With r2SCAN+rVV10, we obtain for the reaction Ru(dmpd)* + H2 → RuH* + Hdmpd on AlN(0001), with NH2 on three in four of the top Al atoms and NH3 on the rest, carrying the product of N-H* + Ru(dmpd)2 → N-Ru(dmpd)* + Hdmpd (1.00 nm² of surface per supercell) (remark: not checked against measurements; the polar slab has an unscreened field; the precursor's own reaction is doubtful; the reference surface relaxed to a lower form) a reaction energy to the adsorbed products, relative to the separated reactants of 0.42 eV.

Calculations on the reaction Ru(tmm)(CO)3 → Ru(tmm)(CO)2* + CO (Ru(tmm)(CO)3 = tricarbonyl(trimethylenemethane)ruthenium) on bare amorphous HfO<sub>2</sub> substrate (1.19 nm² of surface per supercell) with optB88-vdW//r2SCAN+rVV10 (remark: not checked against measurements; one patch of a glass that a learned potential made) yield a reaction energy to the adsorbed products, relative to the separated reactants of -0.51 eV, a ΔE<sub>r</sub> for non-interacting reactants going to non-interacting products of -0.19 eV and a product desorption energy of 0.32 eV.

With r2SCAN+rVV10, we obtain for the reaction Mo(NtBu)2(NMe2)* + H2 → MoH(NtBu)2* + HNMe2 on Cu2O(100) with 5.6 bridging OH per nm² (a model of copper's native oxide), carrying the product of O-H* + Mo(NtBu)2(NMe2)2 → O-Mo(NtBu)2(NMe2)* + HNMe2 (1.43 nm² of surface per supercell) (remark: not checked against measurements) a reaction energy to the adsorbed products, relative to the separated reactants of -0.15 eV, a ΔE<sub>r</sub> for non-interacting reactants going to non-interacting products of 0.86 eV and a product desorption energy of 1.01 eV.

With r2SCAN+rVV10, we obtain for the reaction ZrCl4 → ZrCl3* + Cl* at a full inhibitor layer of aniline (bound by aniline → C6H6N* + ½ H2; 4.5 per nm²) on clean TiN(100) (1.78 nm² of surface per supercell) (remark: not checked against measurements; other bonds change too; the inhibitors move aside, over an unknown barrier) a reaction energy to the adsorbed products, relative to the separated reactants of -0.11 eV.

With RPBE//r2SCAN+rVV10, we obtain for the reaction C4H9S* → C4H9* + S* at a full inhibitor layer of butanethiol (bound by BuSH → C4H9S* + H*; 2.5 per nm²) on bare TiC(100) (1.21 nm² cell) (remark: r2SCAN+rVV10 missed its lab check on layers' densities and losses; a product that is written as adsorbed lies loose; the products may lie far above their lowest places) a reaction energy ΔE, products in the adsorbed state of 0.66 eV.

Calculations on the reaction Ru(C6H6)(chd) → C12H13Ru* + H* (by C-H scission; Ru(C6H6)(chd) = (benzene)(1,3-cyclohexadiene)ruthenium) at a full inhibitor layer of aniline (bound by aniline → C6H6N* + ½ H2; 5.4 per nm²), less one molecule per cell, on bare Cu(111) (1.48 nm² cell) with optB88-vdW//r2SCAN+rVV10 (remark: not checked against measurements; a surface atom is drawn up, over an unknown barrier) yield a reaction energy to the adsorbed products, relative to the separated reactants of 2.27 eV.

With HSE06-D3(BJ)//r2SCAN+rVV10, we obtain for the reaction O-[C3H9Si]* + GaMe3 → O-GaMe2* + [C3H9Si]Me (GaMe3 = trimethylgallium) at a full inhibitor layer of (dimethylamino)trimethylsilane (bound by SiMe3(NMe2) + H* → SiC3H9* + C2H7N; 2.8 per nm²), less one molecule per cell, on non-crystalline SiO<sub>2</sub> with 4.1 surface OH groups per square nanometer (1.45 nm² of surface per supercell) (remark: not checked against measurements; includes a rearrangement of the surface; one patch of a glass that a learned potential made; the slab has a lower form) a reaction energy to the adsorbed products, relative to the separated reactants of -0.17 eV and a ΔE<sub>r</sub> for non-interacting reactants going to non-interacting products of 0.09 eV.

Calculations on the reaction [C4H9S]* + AlCl3 → Cl* + [C4H9S]AlCl2* at a full inhibitor layer of butanethiol (bound by BuSH → C4H9S* + ½ H2; 6.1 per nm²), less one molecule per cell, on clean W(110) surface (1.48 nm² of surface per supercell) with optB88-vdW//r2SCAN+rVV10 (remark: not checked against measurements; other bonds change too; the reference layer relaxed to a lower form) yield a reaction energy to the adsorbed products, relative to the separated reactants of -1.35 eV and a ΔE<sub>r</sub> for non-interacting reactants going to non-interacting products of 1.42 eV.

With HSE06-D3(BJ)//r2SCAN+rVV10, we obtain for the reaction [C4H9O3P]H* + Hf(NMe2)4 → [C4H9O3P]Hf(NMe2)3* + HNMe2 (Hf(NMe2)4 = tetrakis(dimethylamido)hafnium) at a full inhibitor layer of butylphosphonic acid (bound by BuPO3H2 + OH* → PC4H10O3* + H2O; 3.4 per nm²), less one molecule per cell, on Mo native oxide, modeled as a-MoO<sub>3</sub> with 4.1 OH/nm² (1.46 nm² of surface per supercell) (remark: not checked against measurements; its electronic state is in doubt; may be too low, as electrons probably enter the slab's coarsely sampled conduction band; one patch of a glass that a learned potential made; the reference layer relaxed to a lower form) a reaction energy to the adsorbed products, relative to the separated reactants of -3.27 eV and a ΔE<sub>r</sub> for non-interacting reactants going to non-interacting products of -1.95 eV.

With r2SCAN+rVV10, we obtain for the reaction Si-H* + MoO2Cl2 → Si-(MoO2Cl2·H)* on Si(100)-(2×1), with one NH2 and one H on each dimer, and every NH2 on the same side of the row (1.18 nm² cell) (remark: not checked against measurements) a reaction energy to the adsorbed products, relative to the separated reactants of -1.35 eV.

Calculations on the reaction Mo(PhEt)2 → Mo(PhEt)* + PhEt (Mo(PhEt)2 = bis(ethylbenzene)molybdenum) on bare amorphous Al<sub>2</sub>O<sub>3</sub> substrate (1.11 nm² of surface per supercell) with optB88-vdW//r2SCAN+rVV10 (remark: not checked against measurements; one patch of a glass that a learned potential made) yield a ΔE<sub>r</sub> for non-interacting reactants going to non-interacting products of -0.16 eV.

Calculations on the reaction O-H* + Ru(cymene)(chd) → O-Ru(chd)(cymene·H)* (Ru(cymene)(chd) = (1,3-cyclohexadiene)(p-cymene)ruthenium) on non-crystalline Ta<sub>2</sub>O<sub>5</sub> with 4.7 surface OH groups per square nanometer (1.27 nm² of surface per supercell) with ωB97M-V//r2SCAN+rVV10 (remark: not checked against measurements; one patch of a glass that a learned potential made; the slab has a lower form) yield a reaction energy to the adsorbed products, relative to the separated reactants of -0.41 eV.

With HSE06-D3(BJ)//r2SCAN+rVV10, we obtain for the reaction O-[C5H13O2Si]* + HfCl4 → O-HfCl3* + [C5H13O2Si]Cl at a full inhibitor layer of trimethoxy(propyl)silane (bound by Si(nPr)(OMe)3 + H* → SiC5H13O2* + CH4O; 2.0 per nm²), less one molecule per cell, on amorphous WO3 with 4.1 OH per nm² (a model of tungsten's native oxide) (1.46 nm² cell) (remark: not checked against measurements; one patch of a glass that a learned potential made; the by-product is still bonded) an energy of the byproduct-bound intermediate relative to the separated reactants of 0.57 eV.

Calculations on the reaction Hf(NMe2)4 → C8H23HfN4* + H* (by C-H scission, on the surface's metal atoms; Hf(NMe2)4 = tetrakis(dimethylamido)hafnium) at a full inhibitor layer of butanethiol (bound by BuSH → C4H9S* + ½ H2; 5.0 per nm²) on 0.50 ML O/Mo(110) in the (2×1) phase (3-fold hollow sites) (1.82 nm² of surface per supercell) with optB88-vdW//r2SCAN+rVV10 (remark: not checked against measurements; a product has no bond to the surface, and might desorb) yield a reaction energy to the adsorbed products, relative to the separated reactants of 0.76 eV.

Calculations on the reaction O-H* + hexyne → O-(hexyne·H)* (hexyne = 3-hexyne) on disordered RuO<sub>2</sub>/Ru(0001) with 3.8 OH nm⁻², a stand-in for ruthenium's native oxide (1.57 nm² of surface per supercell) with r2SCAN+rVV10 (remark: not checked against measurements; a structure isn't fully relaxed; one patch of a glass that a learned potential made; other bonds change too) yield a reaction energy to the adsorbed products, relative to the separated reactants of -1.78 eV.

With r2SCAN+rVV10, we obtain for the reaction Hf(NEtMe)4 → C12H31HfN4* + H* (by C-H scission; Hf(NEtMe)4 = tetrakis(ethylmethylamido)hafnium) on Ru(0001), with a full layer of H in fcc hollows (1.01 nm² cell) (remark: not checked against measurements) a ΔE, separated reactants → adsorbed products, annealed surface of -0.79 eV.

Calculations on the reaction O-H* + MoF6 → O-MoF5* + HF (with that O pulled off the surface in the product's settled form) on hydroxylated hexagonal La2O3(0001), with 10.0 OH per nm² (1.20 nm² cell) with optB88-vdW//r2SCAN+rVV10 (remark: not checked against measurements; the slab has a lower form; the surface has many forms, and lower ones may exist) yield a ΔE<sub>r</sub> for non-interacting reactants going to non-interacting products of -2.12 eV and an energy of the separated products relative to the separated reactants, with surface annealing of -2.25 eV.

With optB88-vdW//r2SCAN+rVV10, we obtain for the reaction [C4H10O3P]* + Ru(tmm)(CO)3 → [C4H10O3P]Ru(tmm)(CO)2* + CO (Ru(tmm)(CO)3 = tricarbonyl(trimethylenemethane)ruthenium) at a full inhibitor layer of butylphosphonic acid (bound by BuPO3H2 → PC4H10O3* + ½ H2; 4.8 per nm²), less one molecule per cell, on bare Pt(111) (1.67 nm² cell) (remark: not checked against measurements; the reference layer relaxed to a lower form) a reaction energy to the adsorbed products, relative to the separated reactants of 0.62 eV and a ΔE<sub>r</sub> for non-interacting reactants going to non-interacting products of 0.93 eV.

Calculations on the reaction Hf(NEtMe)4 → Hf(NEtMe)3* + NEtMe* (Hf(NEtMe)4 = tetrakis(ethylmethylamido)hafnium) on clean tungsten-terminated WC(0001) (0.88 nm² of surface per supercell) with r2SCAN+rVV10 (remark: not checked against measurements) yield a reaction energy to the adsorbed products, relative to the separated reactants of -3.29 eV.

With r2SCAN+rVV10, we obtain for the reaction O-H* + RuCp2 → O-Ru(C5H5)* + CpH (RuCp2 = bis(cyclopentadienyl)ruthenium) on hydroxylated w-ZnO(0001) with 5.6 bridging OH nm⁻² (1.08 nm² of surface per supercell) (remark: not checked against measurements; the polar slab has an unscreened field) a reaction energy to the adsorbed products, relative to the separated reactants of 0.47 eV, a ΔE<sub>r</sub> for non-interacting reactants going to non-interacting products of 1.47 eV and a product desorption energy of 1.00 eV.

Calculations on the reaction SiC5H14N* → SiC4H12N* + CH* + H* at a full inhibitor layer of (dimethylamino)trimethylsilane (bound by SiMe3(NMe2) → SiC5H14N* + ½ H2; 1.9 per nm²) on clean Ir(111) surface (1.59 nm² of surface per supercell) with RPBE//r2SCAN+rVV10 (remark: r2SCAN+rVV10 missed its lab check on layers' densities and losses; other bonds change too; the products may lie far above their lowest places) yield a reaction energy ΔE, products in the adsorbed state of -0.66 eV.

With r2SCAN+rVV10, we obtain for the reaction O-H* + Ru(cymene)(chd) → O-Ru(chd)(cymene·H)* (Ru(cymene)(chd) = (1,3-cyclohexadiene)(p-cymene)ruthenium) on model of the native oxide film on cobalt, wurtzite CoO(0001) with bridging OH at a surface density of 5.7 nm⁻² (1.40 nm² of surface per supercell) (remark: not checked against measurements) a reaction energy to the adsorbed products, relative to the separated reactants of -0.40 eV.

Calculations on the reaction O-H* + MoCl5 → O-MoCl4* + HCl on Si<sub>0.5</sub>Ge<sub>0.5</sub>(100) with OH on each dimer's Si and H on its Ge, on alternate sides of the row (1.22 nm² of surface per supercell) with HSE06-D3(BJ)//r2SCAN+rVV10 (remark: not checked against measurements; one random arrangement of the alloy) yield a reaction energy to the adsorbed products, relative to the separated reactants of -1.38 eV, a ΔE<sub>r</sub> for non-interacting reactants going to non-interacting products of -1.08 eV and a product desorption energy of 0.30 eV.